Calculated properties

When the (11-20) facet of CuPt-ordered Ga2AsSb [R3m, No. 160] (10.6 Å thick) is calculated with PBE, the electron affinity is 4.21 eV. We ran r2SCAN+rVV10 on the (100) surface of Al5P2As3 [I-4m2] (4.0 Å film) and found that its electron affinity is 3.68 eV. We ran PBEsol on the (110) surface of Mg4ZnO5 [I4/m] (4.7 Å film) and found that its electron affinity is 2.78 eV. When a two-dimensional structure of WTeSe [Pm, No. 6] (1-layer-thick film) is calculated with PBE (remark: doubtful), the electron affinity is 4.52 eV.